First-principles data

polar o-phase (Pca21) ZrO2 (101) film with 8 layers of metal ions and vacuum on both sides, polar axis: c, surface substitution: O by NH, 3 per face, cell area: 37 Å²
functional: r2SCAN+rVV10
remark: not checked against measurements
polymorph energy of the bulk from which the slab was cut, measured from the monoclinic (P21/c) bulk: 34.8 meV per cation

suspended 5-cation-layer-thick membrane cut parallel to the (011) plane of polar orthorhombic HfO2 (Pmn2_1), 2 O replaced with 2 NH per face per 43 Å² surface unit cell, indices based on a 3.4 × 5.1 × 3.8 Å unit cell
functional: r2SCAN+rVV10
remark: not checked against measurements
polymorph energy of the bulk from which the slab was cut, measured from the monoclinic (P21/c) bulk: 109.9 meV per cation

T-phase (P42/nmc) Hf0.5Zr0.5O2 (112) film with 8 layers of metal ions and vacuum on both sides, indices based on a 3.6 × 3.6 × 5.2 Å unit cell, layered Hf/Zr ordering, 1 adsorbed NH3 per face, 37 Å² surface cell
functional: r2SCAN on r2SCAN+rVV10 geometries
remark: not checked against measurements
polymorph energy of the bulk from which the slab was cut, measured from the monoclinic (P21/c) bulk: 114.1 meV per cation